Computed values

HSE06 predicts that CuPt-ordered InGaP2 [R3m] has a theoretical lowest direct bandgap of 1.49 eV. Experiment gives it a band gap of 1.85 eV (CuPt-ordered, 298 K, ordered alloy, smallest gap observed).
HSE06 gives AgCdGaTe3 (silver cadmium gallium telluride) [Cc] a theoretical lowest direct bandgap of 1.10 eV and a theoretical band gap with SOC of 0.91 eV.
HSE06 predicts that KDyTe2 [R-3m] (remark: 4f levels left out) has a theoretical lowest direct bandgap of 2.98 eV and a theoretical band gap with SOC of 1.61 eV.
HSE06 predicts that BaMg2O3 (barium magnesium oxide) [Cmc21] has a theoretical lowest direct bandgap of 5.18 eV.
HSE06 predicts that TlSmS2 [R-3m] (remark: 4f levels left out) has a theoretical lowest direct bandgap of 3.09 eV.
r2SCAN predicts that HgP (mercury phosphide) [C2/m] has a theoretical lowest direct bandgap of 1.06 eV.
HSE06 predicts that Ga2MgSiN4 [I-42m] has a theoretical lowest direct bandgap of 4.37 eV.
r2SCAN+U gives YCrTeO6 [P-31c] a theoretical lowest direct bandgap of 3.35 eV.
HSE06 gives Ca4HgSe5 (calcium mercury selenide) [R3m] a theoretical lowest direct bandgap of 1.33 eV and a theoretical band gap with SOC of 1.21 eV.
HSE06 predicts that CdHg2Te2Se [Cmc21] has a theoretical lowest direct bandgap of 0.48 eV and a theoretical band gap with SOC of 0.24 eV.
HSE06 predicts that PrO(NO3) [Pcca] (remark: 4f levels left out) has a theoretical lowest direct bandgap of 4.53 eV.
HSE06 predicts that NaSbP2S6 [P21] has a theoretical lowest direct bandgap of 3.03 eV and a theoretical band gap with SOC of 2.84 eV.